First-principles data

Compound & System & Functional & Remark & Result \\
\hline
pristine monoclinic HfO2(-111) & one impact of a neutral 5 eV F atom, incident along the normal, aimed at a point 0.1 Å from the highest Hf atom, on a line that passes 1.69 Å from O at the top and 0.10 Å from Hf 0.9 Å below the top, slab at 0 K, at the moment of the greatest force on the projectile & r²SCAN molecular dynamics & one trajectory, not a mean & force on the bombarding species 35.1 eV/Å; distance r from the incident particle to the nearest Hf atom 1.50 angstrom; instantaneous penetration depth of the projectile from the topmost host atom (negative above it) -0.60 angstrom \\
clean W(100) & one impact of a neutral 15 eV He atom, incident along the normal, on a line that passes 1.29 Å from W at the top and 1.64 Å from W at the top, slab at 0 K, at the moment of the greatest force on the projectile & r²SCAN molecular dynamics & one trajectory, not a mean & force on the bombarding species 40.1 eV/Å; distance r from the incident particle to the nearest W atom 1.19 angstrom; instantaneous penetration depth of the projectile from the topmost host atom (negative above it) 0.10 angstrom; kinetic energy (KE) of the impinging particle 1.30 eV \\